First-principles data

* CsAl2TaO6 (space group I41/a): HSE06 hybrid DFT static dielectric constant 7
* uranium tungsten oxide (UWO6) (space group R-3): r²SCAN+U static dielectric constant 154
* LaZrTaO6 (space group P312): PBE0 static dielectric constant 25
* barium zirconium oxide (Ba2Zr7O16) (space group R-3): r2SCAN meta-GGA static dielectric constant 22